Computed values

Fe3Ni [Fm-3m] was studied in DFT (r2SCAN), where its Fe 3d partial density of states at the Fermi level per eV per Fe atom equals 0.51 and its Ni 3d partial density of states at the Fermi level per eV per Ni atom equals 0.78.

Within DFT (r2SCAN), AlNi<sub>2</sub>Ca [Pmmn] is found to have a Ca 3d partial density of states at the Fermi level per eV per Ca atom of 0.14, a Ni 3d partial density of states at the Fermi level per eV per Ni atom of 0.35 and an Al 3p partial density of states at the Fermi level per eV per Al atom of 0.51.

Within DFT (r2SCAN), Pt2NdGe2 [P4/nmm] is found to have a Nd 5d partial density of states at the Fermi level per eV per Nd atom of 0.73, a Pt 5d partial density of states at the Fermi level per eV per Pt atom of 0.36, a Ge 4s partial density of states at the Fermi level per eV per Ge atom of 0.072 and a Ge 4p partial density of states at the Fermi level per eV per Ge atom of 0.34.

Pt<sub>3</sub>NiCa<sub>2</sub>Ge<sub>4</sub> [P-4m2] was studied in DFT (r2SCAN), where its Ca 3d partial density of states at the Fermi level per eV per Ca atom equals 0.34, its Ni 3d partial density of states at the Fermi level per eV per Ni atom equals 0.77, its Pt 5d partial density of states at the Fermi level per eV per Pt atom equals 0.31, its Ge 4s partial density of states at the Fermi level per eV per Ge atom equals 0.050 and its Ge 4p partial density of states at the Fermi level per eV per Ge atom equals 0.41.

Within DFT (r2SCAN), Al<sub>3</sub>ZnPt<sub>4</sub>La<sub>2</sub> [P-4m2] is found to have a La 5d partial density of states at the Fermi level per eV per La atom of 1.19, a La 4f partial density of states at the Fermi level per eV per La atom of 0.13, a Pt 5d partial density of states at the Fermi level per eV per Pt atom of 0.33, a Zn 3d partial density of states at the Fermi level per eV per Zn atom of 0.015 and an Al 3p partial density of states at the Fermi level per eV per Al atom of 0.74.

CsEuFeO3 [Cmcm] was studied in r2SCAN+U, where its Eu 5d partial density of states at the Fermi level per eV per Eu atom equals 0.061, its Eu 4f partial density of states at the Fermi level per eV per Eu atom equals 2.05, its Fe 3d partial density of states at the Fermi level per eV per Fe atom equals 0.20 and its O 2p partial density of states at the Fermi level per eV per O atom equals 0.049.

Within DFT (r2SCAN), Au<sub>5</sub>AgSi [P4/mmm] is found to have an Ag 4d partial density of states at the Fermi level per eV per Ag atom of 0.056, an Au 5d partial density of states at the Fermi level per eV per Au atom of 0.097 and a Si 3p partial density of states at the Fermi level per eV per Si atom of 0.44.

Within DFT (r2SCAN), ZrHf<sub>4</sub>Sc<sub>3</sub>N<sub>8</sub> [R-3m] is found to have a Sc 3d partial density of states at the Fermi level per eV per Sc atom of 0.31, a Hf 5d partial density of states at the Fermi level per eV per Hf atom of 0.37, a Zr 4d partial density of states at the Fermi level per eV per Zr atom of 0.57 and a N 2p partial density of states at the Fermi level per eV per N atom of 0.083.

Within DFT (r2SCAN), VB<sub>3</sub> [Amm2] is found to have a V 3d partial density of states at the Fermi level per eV per V atom of 0.99 and a B 2p partial density of states at the Fermi level per eV per B atom of 0.061.

Within r2SCAN+rVV10, Y6SnBi2Te3 [C2/m] is found to have an Y 4d partial density of states at the Fermi level per eV per Y atom of 0.50, a Sn 5s partial density of states at the Fermi level per eV per Sn atom of 0.003, a Sn 5p partial density of states at the Fermi level per eV per Sn atom of 0.096, a Bi 6s partial density of states at the Fermi level per eV per Bi atom of 0.003, a Bi 6p partial density of states at the Fermi level per eV per Bi atom of 0.084 and a Te 5s partial density of states at the Fermi level per eV per Te atom of 0.004.

hafnium diphosphide [Pnma] was studied in DFT (r2SCAN), where its Hf 5d partial density of states at the Fermi level per eV per Hf atom equals 0.14 and its P 3p partial density of states at the Fermi level per eV per P atom equals 0.075.

Ba2Ag7Ga2 [C2/m] was studied in DFT (r2SCAN), where its Ba 5d partial density of states at the Fermi level per eV per Ba atom equals 0.67, its Ag 4d partial density of states at the Fermi level per eV per Ag atom equals 0.050, its Ga 4s partial density of states at the Fermi level per eV per Ga atom equals 0.075 and its Ga 4p partial density of states at the Fermi level per eV per Ga atom equals 0.74.

Within DFT (r2SCAN), SnCuTi [P6<sub>3</sub>mc] is found to have a Ti 3d partial density of states at the Fermi level per eV per Ti atom of 0.96, a Cu 3d partial density of states at the Fermi level per eV per Cu atom of 0.075, a Sn 5s partial density of states at the Fermi level per eV per Sn atom of 0.004 and a Sn 5p partial density of states at the Fermi level per eV per Sn atom of 0.061.

Within DFT (r2SCAN), CrMo<sub>4</sub>V<sub>8</sub> [C2/m] is found to have a V 3d partial density of states at the Fermi level per eV per V atom of 1.13, a Mo 4d partial density of states at the Fermi level per eV per Mo atom of 0.46 and a Cr 3d partial density of states at the Fermi level per eV per Cr atom of 0.77.

AlBa<sub>2</sub>LiGe<sub>2</sub> [Ibam] was studied in DFT (r2SCAN), where its Ba 5d partial density of states at the Fermi level per eV per Ba atom equals 0.079, its Al 3p partial density of states at the Fermi level per eV per Al atom equals 0.007, its Ge 4s partial density of states at the Fermi level per eV per Ge atom equals 0.001 and its Ge 4p partial density of states at the Fermi level per eV per Ge atom equals 0.12.

Y3SiS2 [P-3m1] was studied in DFT (r2SCAN), where its Y 4d partial density of states at the Fermi level per eV per Y atom equals 0.43, its Si 3p partial density of states at the Fermi level per eV per Si atom equals 0.19 and its S 3p partial density of states at the Fermi level per eV per S atom equals 0.070.

Sn<sub>2</sub>Ni<sub>2</sub>Zr [P4/nmm] was studied in DFT (r2SCAN), where its Zr 4d partial density of states at the Fermi level per eV per Zr atom equals 0.77, its Ni 3d partial density of states at the Fermi level per eV per Ni atom equals 0.37, its Sn 5s partial density of states at the Fermi level per eV per Sn atom equals 0.018 and its Sn 5p partial density of states at the Fermi level per eV per Sn atom equals 0.19.

TaPt2Cu2 [C2/m] was studied in DFT (r2SCAN), where its Ta 5d partial density of states at the Fermi level per eV per Ta atom equals 0.42, its Pt 5d partial density of states at the Fermi level per eV per Pt atom equals 0.19 and its Cu 3d partial density of states at the Fermi level per eV per Cu atom equals 0.048.

Within r2SCAN+U, NiPt<sub>2</sub>O<sub>6</sub>As [C2/c] is found to have a Ni 3d partial density of states at the Fermi level per eV per Ni atom of 0.023, a Pt 5d partial density of states at the Fermi level per eV per Pt atom of 0.18, an As 4s partial density of states at the Fermi level per eV per As atom of 0.065, an As 4p partial density of states at the Fermi level per eV per As atom of 0.044 and an O 2p partial density of states at the Fermi level per eV per O atom of 0.099.

IrNi<sub>2</sub>Ba [R3m] was studied in DFT (r2SCAN), where its Ba 5d partial density of states at the Fermi level per eV per Ba atom equals 0.075, its Ni 3d partial density of states at the Fermi level per eV per Ni atom equals 0.98 and its Ir 5d partial density of states at the Fermi level per eV per Ir atom equals 1.09.

AuLa<sub>2</sub> [C2/m] was studied in DFT (r2SCAN), where its La 5d partial density of states at the Fermi level per eV per La atom equals 0.92, its La 4f partial density of states at the Fermi level per eV per La atom equals 0.094 and its Au 5d partial density of states at the Fermi level per eV per Au atom equals 0.053.

Within DFT (r2SCAN), Y<sub>5</sub>CaN<sub>6</sub> [C2/m] is found to have a Ca 3d partial density of states at the Fermi level per eV per Ca atom of 0.13, an Y 4d partial density of states at the Fermi level per eV per Y atom of 0.093 and a N 2p partial density of states at the Fermi level per eV per N atom of 0.90.

In<sub>4</sub>RuLa [Cmcm] was studied in DFT (r2SCAN), where its La 5d partial density of states at the Fermi level per eV per La atom equals 0.53, its La 4f partial density of states at the Fermi level per eV per La atom equals 0.087, its Ru 4d partial density of states at the Fermi level per eV per Ru atom equals 0.80, its In 5s partial density of states at the Fermi level per eV per In atom equals 0.044 and its In 5p partial density of states at the Fermi level per eV per In atom equals 0.27.

Fe<sub>7</sub>Mn<sub>2</sub> [P-3m1] was studied in DFT (r2SCAN), where its Mn 3d partial density of states at the Fermi level per eV per Mn atom equals 0.60 and its Fe 3d partial density of states at the Fermi level per eV per Fe atom equals 0.69.

Within DFT (r2SCAN), FeSc<sub>2</sub>Ge<sub>2</sub> [Pbam] is found to have a Sc 3d partial density of states at the Fermi level per eV per Sc atom of 0.59, a Fe 3d partial density of states at the Fermi level per eV per Fe atom of 0.54, a Ge 4s partial density of states at the Fermi level per eV per Ge atom of 0.015 and a Ge 4p partial density of states at the Fermi level per eV per Ge atom of 0.14.

Within DFT (r2SCAN), Mo<sub>6</sub>BaSe<sub>6</sub> [P-6] is found to have a Ba 5d partial density of states at the Fermi level per eV per Ba atom of 0.032, a Mo 4d partial density of states at the Fermi level per eV per Mo atom of 0.066 and a Se 4p partial density of states at the Fermi level per eV per Se atom of 0.011.

IrRh<sub>5</sub>Ti<sub>2</sub> [Pbam] was studied in DFT (r2SCAN), where its Ti 3d partial density of states at the Fermi level per eV per Ti atom equals 0.65, its Rh 4d partial density of states at the Fermi level per eV per Rh atom equals 0.60 and its Ir 5d partial density of states at the Fermi level per eV per Ir atom equals 0.65.

Ir<sub>2</sub>CuO<sub>6</sub> [P321] was studied in r2SCAN+U, where its Cu 3d partial density of states at the Fermi level per eV per Cu atom equals 0.22, its Ir 5d partial density of states at the Fermi level per eV per Ir atom equals 1.20 and its O 2p partial density of states at the Fermi level per eV per O atom equals 0.41.

Nb<sub>3</sub>PN [Cmcm] was studied in DFT (r2SCAN), where its Nb 4d partial density of states at the Fermi level per eV per Nb atom equals 0.58, its P 3p partial density of states at the Fermi level per eV per P atom equals 0.13 and its N 2p partial density of states at the Fermi level per eV per N atom equals 0.082.

Cu<sub>8</sub>Pd<sub>3</sub>Ca [P3m1] was studied in DFT (r2SCAN), where its Ca 3d partial density of states at the Fermi level per eV per Ca atom equals 0.29, its Pd 4d partial density of states at the Fermi level per eV per Pd atom equals 0.30 and its Cu 3d partial density of states at the Fermi level per eV per Cu atom equals 0.099.

Within DFT (r2SCAN), Ga<sub>3</sub>Au<sub>2</sub>Pd [Pmc2<sub>1</sub>] is found to have a Pd 4d partial density of states at the Fermi level per eV per Pd atom of 0.13, an Au 5d partial density of states at the Fermi level per eV per Au atom of 0.062, a Ga 4s partial density of states at the Fermi level per eV per Ga atom of 0.068 and a Ga 4p partial density of states at the Fermi level per eV per Ga atom of 0.22.

Bi<sub>4</sub>PtIr [P2/m] was studied in r2SCAN+rVV10, where its Ir 5d partial density of states at the Fermi level per eV per Ir atom equals 0.56, its Pt 5d partial density of states at the Fermi level per eV per Pt atom equals 0.23, its Bi 6s partial density of states at the Fermi level per eV per Bi atom equals 0.041 and its Bi 6p partial density of states at the Fermi level per eV per Bi atom equals 0.62.